DFT results

rhombohedral HfZr<sub>2</sub>NbN<sub>4</sub> [R-3m, no. 166], (11-20)-oriented surface, 6.4 Å thick layer by r2SCAN meta-GGA => surface energy 2.70 J/m²
tetragonal CaRuAsF [P4/nmm, no. 129], (100)-oriented surface, 4.0 Å thick layer by PET-MAD-S 1.6 (machine-learned potential) => surface energy 1.25 J/m²
tetragonal Ti<sub>2</sub>NbSb [P4/mmm, no. 123], (110)-oriented surface, 12.2 Å thick layer by DFT (PBEsol) => surface energy 1.53 J/m²
Ag4Cu [P4/nmm], (100) surface, 7.1 Å film by HSE06 hybrid DFT (remark: doubtful: it includes the strain energy of another functional's geometry) => surface energy 0.97 J/m²
trigonal PbRuTeO<sub>6</sub> [P312, no. 149], (11-20)-oriented surface, 10.5 Å thick layer by MACE-MPA-0 (machine-learned potential) => surface energy 0.50 J/m²
orthorhombic RbCa<sub>2</sub>Cl<sub>5</sub> [Immm, no. 71], (100)-oriented surface, 10.5 Å thick layer by DFT (PBEsol) => surface energy 0.31 J/m²
orthorhombic MgCd<sub>2</sub>STe<sub>2</sub> [Imm2, no. 44], (010)-oriented surface, 13.2 Å thick layer by PET-OMat-S+D3(BJ) (machine-learned potential) => surface energy 0.38 J/m²
monoclinic Zr<sub>2</sub>Pt<sub>2</sub>Ga [C2/c, no. 15], (010)-oriented surface, 5.6 Å thick layer by PET-OMat-S (machine-learned potential) => surface energy 1.49 J/m²